DFT (PBEsol) gives InOPSe2Te in No. 1 a lowest optical phonon at the zone centre (negative if imaginary) of 50.10 cm⁻¹, a mean electronic relative permittivity of 8.143 and a long-wavelength refractive index (mean over directions) of 2.854.